DFT results

We ran r2SCAN on Mg2Cu2In in P4/mbm and found that its absolute value of the nuclear quadrupole coupling constant of copper is 14.2 MHz, its frequency of the uppermost Cu NQR line is 8.14 MHz, its principal component of the electric field gradient at the indium site is 15.9 ×10²¹ V/m², its indium electric field gradient (EFG) asymmetry parameter is 0.00, its absolute value of the nuclear quadrupole coupling constant of indium is 296 MHz and its frequency of the uppermost In NQR line is 49.3 MHz. When Ba2VO4 in Pnma is calculated with r2SCAN+U, the computed minimum direct band gap is 1.02 eV. We ran r2SCAN on tetragonal Mn<sub>2</sub>NbGa in P4/mmm and found that its per-atom electron population of the occupied Mn(3d) states is 5.7, its normalized first moment of the occupied Mn 3d projected density of states about E<sub>F</sub> is -2.62 eV, its per-atom electron population of the occupied Nb(4d) states is 4.4, its normalized first moment of the occupied Nb 4d projected density of states about E<sub>F</sub> is -2.51 eV, its per-atom electron population of the occupied Ga(4s) states is 1.2 and its normalized first moment of the occupied Ga 4s projected density of states about E<sub>F</sub> is -7.29 eV. When trigonal CuTaNbS<sub>4</sub> in P3m1 is calculated with r2SCAN+rVV10, the ε<sub>2</sub>^inter(3 eV) is 9.7 and the ε<sub>2</sub>^inter(5 eV) is 8.2.